DFT results

At the DFT (PBEsol) level, Ge$_2$SeTe in P4/mmm shows a volume of 23.6 Å³/atom.

At the DFT (LDA) level, Sn$_2$Zn$_2$Se$_3$Te in Pmmm (remark: doubtful: it includes the strain energy of another functional's geometry) shows a formation energy of -0.22 eV/atom.